Computed values

1. one-OH-one-H-per-dimer Si(100)-(2×1) with all OH on the same side of the row, etch step (*Si)2(*SiH)Si(OH) + HBr(g) → (*Si)2SiBr(OH) + *SiH2 (HBr breaking the Si-Si dimer bond), 1.18 nm² surface cell: ωB97M-V//r²SCAN+rVV10 with a CCSD(T) cluster correction (remark: not checked against measurements) ΔE_ads before reaction (negative if bound) -0.38 eV, reaction energy relative to the separated reactants -1.09 eV
2. a-SiO2 slab carrying 1.4 free OH per nm² of surface, etch step (*O)3SiF + HCl(g) → (*O)2SiClF + *OH (HCl breaking the Si-O back bond), Si site with initial bond lengths Si-F 1.58 Å and Si-O 1.62, 1.64, 1.66 Å, breaking the 1.66 Å bond, 1.45 nm² cell: HSE06-D3(BJ)//r²SCAN+rVV10 with a CCSD(T) cluster correction (remark: not checked against measurements; one patch of a glass that a learned potential made; one site of one small amorphous model; the surface is metastable, as it has a lower form) ΔE_ads prior to reaction (< 0 when bound) -0.30 eV, product energy relative to the separated reactants -1.10 eV
3. (2×1) phase of Cl-capped Si(001), reaction BH3(g) + Cl* → BH2* + HCl(g) (exchange with a surface group; the two bonds swap partners) at a surface Ge atom next to Si, 2.36 nm² supercell: HSE06-D3(BJ)//r²SCAN+rVV10 with a CCSD(T) cluster correction (remark: not checked against measurements) ΔE_ads of the pre-reaction complex (negative when bound) -0.21 eV, E_rxn (non-interacting reactants to non-interacting products) 0.38 eV, ΔE_rxn from separated reactants to products still adsorbed on the surface 0.04 eV, desorption energy E_des of the gaseous product 0.34 eV
4. (110) face of germanium capped with chlorine atoms, reaction H2(g) + Cl* → H* + HCl(g) (exchange with a surface group; the two bonds swap partners) at a surface Ge atom, 1.36 nm² surface cell: rev-vdW-DF2//r²SCAN+rVV10 (remark: not checked against measurements; includes the strain of a crowded layer) adsorption energy of the reactant before it reacts (negative values mean binding) -0.15 eV, reaction energy with both reactants and products at infinite separation 0.11 eV, reaction energy to the adsorbed product state, referenced to the separated reactants, before desorption -0.06 eV, E_des of the gaseous product 0.17 eV
5. β-Si3N4(10-10) with 4.5 NH2 and 4.5 NH per nm², etch step (*N)3Si(NH2) + H2O(g) → (*N)2Si(NH2)(OH) + *NH (H2O breaking the Si-N back bond), 1.32 nm² cell: rev-vdW-DF2//r²SCAN+rVV10 (remark: not checked against measurements) ΔE_ads prior to reaction (< 0 when bound) -0.59 eV, reaction energy ΔE at the best site identified (product minus isolated reactants) -0.51 eV